Computed values

- BF3 on θ-TaN(0001) carrying a complete NH overlayer in the lattice sites of the next N layer, molecular adsorption, coverage 1.12 nm⁻²: r2SCAN+rVV10 (remark: not checked against measurements; an idealized termination; a bond of the surface opens) E_slab+ads − E_slab − E_ads,free -0.94 eV
- the gas-phase dissociative electron attachment e⁻ + SiH3(StBu) → SiH2(StBu)⁻ + H: ωB97M-V//ωB97X-D3(BJ) (remark: not checked against measurements) thermochemical onset at 0 K 2.03 eV
- amorphous oxide of Ga and Zn in the atomic ratio 5:1, O atom (bonded to 3 Ga; 3.93 Å from the defect) at an O vacancy (charge 0; the missing O was bonded to 3 Ga; nearest metals Ga at 1.5 Å, Ga at 1.6 Å, Ga at 2.2 Å, Ga at 3.4 Å and Ga at 3.7 Å): DFT (r2SCAN) (remark: not checked against measurements; a learned potential made the glass; with the core hole its sign may differ) O 1s binding energy shift in the initial-state approximation, relative to the O mean in the pristine film 0.24 eV, initial-state chemical shift of the O 1s XPS binding energy from the same atom's defect-free value 0.03 eV
- gas-phase DEA reaction MoFCl5 + e⁻ → MoCl5 + F⁻: PBE0-D3(BJ)//ωB97X-D3(BJ) (remark: not checked against measurements) thermochemical onset at 0 K -0.51 eV